First-principles data

At the RPBE level, H diffusion along the Σ3 (111)[1-10] symmetric tilt grain boundary in bcc Mo (remark: the same calculation in r2SCAN missed its lab check) shows a segregation energy from the Mo lattice interior, most stable bulk site as reference (negative = stable segregation) of -0.88 eV.